Q: What does r²SCAN give for monoclinic Y4MnFe3O12 [P21/c, No. 14]?
A: The transport spin polarization for the optimal current direction is 0.0 %, the maximum altermagnetic spin splitting is 0.00 eV, the mean altermagnetic spin-splitting energy ⟨ΔE⟩ is 0.000 eV and the energy gain of the most stable altermagnetic configuration over the lowest non-altermagnetic one is -5.5 meV per magnetic atom.

Q: What does r²SCAN give for orthorhombic Na2HfF6 [Fddd, No. 70]?
A: The volume per atom is 13.6 Å³/atom.

Q: What does r²SCAN+U, with Eu²⁺ and U = 5 eV give for rhombohedral Eu3GeS4Br2 [R3, No. 146]?
A: The r2SCAN+U band gap including 4f electrons is 2.41 eV.

Q: What does r²SCAN give for cubic RhAsS [F-43m, No. 216]?
A: The enthalpy of formation is -0.23 eV per atom.

Task: estimate the r²SCAN result for HfFe4Si2 [P42/mnm] (no spin).
Answer: volume per atom 12.1 Å³/atom

Q: What does r²SCAN give for tetragonal LiTlO2 [I-42d, No. 122]?
A: The volume per atom is 13.7 Å³/atom.

Q: What does r²SCANh give for orthorhombic Ba2PbTiO6 [Amm2, No. 38]?
A: The calculated bandgap is 1.63 eV.

Task: estimate the r²SCAN result for tetragonal BaZn4 [I4/mmm, No. 139].
Answer: calculated bandgap 0.00 eV

Q: What does r²SCAN give for Co2WSi [Cm]?
A: The volume per atom is 11.7 Å³/atom.

Task: estimate the PBE result for tetragonal Ta2RuOs [I4/mmm, No. 139].
Answer: ρ 16.82 g cm⁻³, E_coh 8.15 eV per atom and DOS at the Fermi level 0.93 per eV per atom

Task: estimate the r²SCAN result for hexagonal Mo2Ni3Ir3 [P-6m2, No. 187].
Answer: ρ 14.86 g cm⁻³, energy relative to competing phases 24 meV atom⁻¹, E_coh 6.02 eV per atom and DOS at the Fermi level 0.70 per eV per atom

Q: What does r²SCAN+U give for cubic BeCr2O4 [Fd-3m, No. 227]?
A: The ρ is 4.74 g cm⁻³ and the energy relative to competing phases is 64 meV atom⁻¹.
When BeCr2O4 (Pnma) is measured, the density is 4420 kg/m³.

Q: What does r²SCAN give for tetragonal Mn2RuRh3Ge2 [P4/nmm, No. 129]?
A: The volume per atom is 13.6 Å³/atom.

Task: estimate the r²SCAN result for rhombohedral Li5Ca2Pu3N7 [R3m, No. 160].
Answer: ρ 7.38 g cm⁻³, energy relative to competing phases 11 meV atom⁻¹ and E_coh 4.35 eV per atom

Q: What does r²SCAN give for PbCl2·2H2O [Cm]?
A: The net magnetic moment μ is 0.00 μB per atom.

Q: What does r²SCAN+rVV10 give for rhombohedral TlBiSe2 [R-3m, No. 166]?
A: The calculated minimum vertical gap between the valence and conduction bands is 0.34 eV.

Task: estimate the r²SCAN+rVV10 result for triclinic MgSi(OH)6 [P1, No. 1].
Answer: ρ 2.71 g cm⁻³, energy relative to competing phases 36 meV atom⁻¹ and E_coh 4.47 eV per atom

Q: What does PBE give for CsCl-type MnHg?
A: The maximum magnetic moment on an individual atom is 3.87 Bohr magnetons, the magnetisation μ_0M is 0.00 T, the absolute spin polarisation at the Fermi level is 0.0 % and the energy gain of the FM state over the most stable alternative spin configuration is -102 meV per magnetic atom.
When it is measured, the ordered moment is 3.7 μB (powder, for Mn, neutron diffraction).

Task: estimate the PBE result for U2Pt3Si [P63/mmc].
Answer: ρ 16.77 g cm⁻³, energy relative to competing phases 15 meV atom⁻¹, E_coh 6.34 eV per atom and DOS at the Fermi level 1.79 per eV per atom

Task: estimate the r²SCAN result for tetragonal Ho5In3 [I4/m, No. 87].
Answer: ρ 8.58 g cm⁻³, energy relative to competing phases 25 meV atom⁻¹ and DOS at the Fermi level 0.38 per eV per atom

Q: What does HSE06 give for Li5CuSe3 [P3m1]?
A: The net magnetic moment μ is 0.00 μB per atom.

Q: What does HSE06 give for RbTl2SbF6 [Cm]?
A: The calculated bandgap is 4.51 eV.

Task: estimate the r²SCAN+rVV10 result for BiAl2AsO6 [P-1].
Answer: ρ 5.51 g cm⁻³ and E_coh 5.36 eV per atom

Task: estimate the PBE result for cubic GdPt4In [F-43m, No. 216].
Answer: net magnetic moment μ 0.00 μB per atom

Task: estimate the r²SCAN result for Sn5O6 [P21/c].
Answer: clamped-ion permittivity ε_∞ computed with the r2SCAN functional 6.03

Task: estimate the BEEF-vdW result for tetragonal PdCd [P4/mmm, No. 123].
Answer: enthalpy of formation -0.43 eV per atom

Q: What does an optimally tuned hybrid with spin-orbit coupling give for hexagonal NaZnSb [P63/mmc, No. 194]?
A: The calculated bandgap is 1.40 eV.

Task: estimate the PBE result for orthorhombic CoB [Cmcm, No. 63].
Answer: ρ 7.42 g cm⁻³, energy relative to competing phases 22 meV atom⁻¹, E_coh 6.01 eV per atom and DOS at the Fermi level 0.35 per eV per atom
As measured, CoB (Pnma) has a density of 7.25 g/cm³ (291 K).

Q: What does PBE give for hexagonal ScMgPd [P-62m, No. 189]?
A: The enthalpy of formation is -0.61 eV per atom.

Task: estimate the HSE06 result for cubic LiTl2LuCl6 [Fm-3m, No. 225].
Answer: calculated bandgap 5.38 eV

Q: What does r²SCAN give for rhombohedral YCu3Te3 [R-3, No. 148]?
A: The ρ is 6.58 g cm⁻³, the energy relative to competing phases is 44 meV atom⁻¹ and the E_coh is 3.84 eV per atom.
In experiments on YCu3Te3 (trigonal, P-3), the density is 6.4 g/cm³ (pycnometric).

Task: estimate the HSE06 result for kyawthuite (BiSbO4) [C2/c, No. 15].
Answer: calculated bandgap 4.32 eV